Simulation summary

When PrOI(001) on top of MgO(100) is calculated with r2SCAN+rVV10 with HSE06 band edges (remark: 4f levels left out), the valence band offset of PrOI with respect to MgO is -0.580 eV and the conduction band offset of PrOI with respect to MgO is -2.95 eV.
We ran r2SCAN+rVV10 with HSE06 band edges on Fm-3m SrCl2(111) on R-3m Sb2Te3(0001) and found that its valence band offset of SrCl2 with respect to Sb2Te3 is -3.18 eV and its conduction band offset of SrCl2 with respect to Sb2Te3 is 3.26 eV.
We ran r2SCAN+rVV10 with HSE06 band edges on TiO2(101) [I41/amd] on top of MgTiO3(01-12) and found that its valence band offset of TiO2 with respect to MgTiO3 is 0.578 eV and its conduction band offset of TiO2 with respect to MgTiO3 is -1.10 eV.
When RbCaF3(110) on top of cubic CdSe(110) is calculated with r2SCAN+rVV10 with HSE06 band edges, the valence band offset of RbCaF3 with respect to CdSe is -3.84 eV and the conduction band offset of RbCaF3 with respect to CdSe is 3.49 eV.
We ran r2SCAN+rVV10 with HSE06 band edges on P3221 SiO2(10-10) on P42/mnm MgSb2O6(101) and found that its valence band offset of SiO2 with respect to MgSb2O6 is -1.47 eV and its conduction band offset of SiO2 with respect to MgSb2O6 is 3.12 eV.
When KMgF3(100) on top of tetragonal HfO2(001) is calculated with r2SCAN+rVV10 with HSE06 band edges, the valence band offset of KMgF3 with respect to HfO2 is -1.86 eV and the conduction band offset of KMgF3 with respect to HfO2 is 1.64 eV.
When K2O(110) on top of CsBr(110) is calculated with r2SCAN+rVV10 with HSE06 band edges, the valence band offset of K2O with respect to CsBr is 2.31 eV and the conduction band offset of K2O with respect to CsBr is -0.0456 eV.
We ran r2SCAN+rVV10 with HSE06 band edges on AgCl(100) on top of Sr2Ta2O7(010) and found that its valence band offset of AgCl with respect to Sr2Ta2O7 is 1.25 eV and its conduction band offset of AgCl with respect to Sr2Ta2O7 is -0.746 eV.
We ran r2SCAN+rVV10 with HSE06 band edges on P63/mmc MoSe2(0001) on I-42d CuBS2(101), fit 3 and found that its valence band offset of MoSe2 with respect to CuBS2 is -0.125 eV and its conduction band offset of MoSe2 with respect to CuBS2 is -1.46 eV.
We ran r2SCAN+rVV10 with HSE06 band edges on KCl(100) on top of hexagonal CdS(11-20) and found that its valence band offset of KCl with respect to CdS is -1.35 eV and its conduction band offset of KCl with respect to CdS is 3.06 eV.
When Ba2ZnO3(010) on top of Ba3MgNb2O9(10-12) is calculated with r2SCAN+rVV10 with HSE06 band edges, the valence band offset of Ba2ZnO3 with respect to Ba3MgNb2O9 is 2.35 eV and the conduction band offset of Ba2ZnO3 with respect to Ba3MgNb2O9 is 2.56 eV.
We ran r2SCAN+rVV10 with HSE06 band edges on P63mc ZnO(10-10) on R-3 MgTiO3(01-12), fit 2 and found that its valence band offset of ZnO with respect to MgTiO3 is 0.929 eV and its conduction band offset of ZnO with respect to MgTiO3 is -1.82 eV.